At the r2SCAN ΔSCF on r2SCAN+rVV10 geometries level, a surface Ti atom (bonded to 3 N, and to O of the adsorbate; 0.7 Å above the adsorbate-free surface's top heavy atom) beside adsorbed atomic O on NH-terminated TiN(111) (1 ML of NH on the sites of the next N layer) (surface coverage 1.08 nm⁻²) (remark: its lab check passed, but had no case like this; an idealized termination; a bond of the surface opens) shows a binding energy offset of the titanium 2p3/2 photoemission peak from the substrate's own peak of 0.47 eV, an initial-state part of BE(Ti 2p3/2) − BE(substrate Ti 2p3/2) of -1.22 eV and a final-state contribution to the Ti 2p3/2 core-level shift relative to the substrate peak of 1.69 eV. According to r2SCAN ΔSCF on r2SCAN+rVV10 geometries, a surface Ti atom (bonded to 2 F and 4 O, and to O of the adsorbate; 1.4 Å below the adsorbate-free surface's top heavy atom) beside intact adsorbed iPrOH on fluorinated anatase TiO₂(101) bearing F at 5.2 terminal and 5.2 bridging sites per nm² (surface coverage 0.86 nm⁻²) (remark: its lab check passed, but had no case like this; less sure, as electrons probably drifted into a level that the hole pulls down; less sure for a transition metal in a compound) has a binding energy offset of the titanium 2p3/2 photoemission peak from the substrate's own peak of 0.70 eV and a final-state contribution to the Ti 2p3/2 core-level shift relative to the substrate peak of 0.27 eV.